Computed values

Within DFT (r2SCAN), Li3PdHF2 (space group P3m1) is found to have a density ρ of 4.14 g/cm3, a ΔE vs. competing phases of 84 meV per atom, an energy of cohesion of 3.75 eV atom⁻¹ and a total DOS at the Fermi energy of 0.08 per eV per atom.

NbO2I2 (space group P-1) was studied in r²SCAN+D4, where its ΔE_f equals -1.74 eV atom⁻¹.

TlCuZrS3 (space group Cmcm) was studied in a calculation of effective masses (r²SCAN on HSE06's structure, without spin-orbit coupling), where its larger of the average electron and hole effective masses in r2SCAN equals 0.81 m_0.

Li4SrN2 (space group I4_1/amd) (temperature: 600, bands: hse06, doping: 20) was studied in Boltzmann transport at a constant relaxation time (r²SCAN's bands fitted to HSE06's, with spin-orbit coupling), where its constant-relaxation-time thermoelectric power for 10²⁰ holes/cm³ at 600 K equals 369 μV/K, its transport effective mass of holes for p = 10²⁰ cm⁻³ at 600 K equals 5.62 m_0, its Fermi surface complexity factor at 600 K for a hole concentration of 10²⁰ cm⁻³ equals 0.6, its (S²σ)_max for hole doping (CRTA, τ = 10 fs, T = 600 K) equals 14.2 μW/(cm K²), its best-axis power factor S²σ at optimal hole doping at 600 K for a relaxation time of 10 fs equals 18.9 μW/(cm K²) and its thermoelectric power factor (PF) anisotropy ratio, best/worst axis, with hole doping optimised for the best axis (T = 600 K) equals 2.9.

CaMg2P2 (space group P-3m1) was studied in an independent-particle absorption spectrum (r²SCAN, shifted to HSE06's gap), where its IPA optical dielectric constant equals 6.91, its long-wavelength birefringence in the independent-particle approximation equals 0.050, its long-wavelength refractive index (IPA) equals 2.63, its spread in the absorption edge across light polarizations equals 0.11 eV and its calculated offset of the absorption edge above E_g equals 1.12 eV.

Li2PdSi (space group F-43m) (element: Si) was studied in a learned potential, harmonic, on a structure that the potential relaxed and DFT didn't, where its frequency of the softest zone-centre optic mode with a machine-learning interatomic potential (negative when imaginary) equals 206 cm⁻¹, its ML-potential frequency of the top Gamma-point phonon excluding the LO shift equals 461 cm⁻¹, its lowest cell-doubling zone-boundary phonon frequency (MLIP, imaginary modes shown as negative) equals 89 cm⁻¹, its most negative phonon frequency (MLIP, 0 if no imaginary modes) equals 0 cm⁻¹, its maximum phonon frequency (machine-learning potential) equals 479 cm⁻¹ and its MLIP-predicted mean phonon wavenumber equals 280 cm⁻¹.

Na2Ba2TeF4 (space group Cmmm) was studied in DFT (r2SCAN), where its V/N equals 20.9 Å³/atom.

Within r²SCAN+D4, Hg2CdCl2F4 (space group P-3m1) is found to have a magnetization M of 0.00 Bohr magnetons per atom.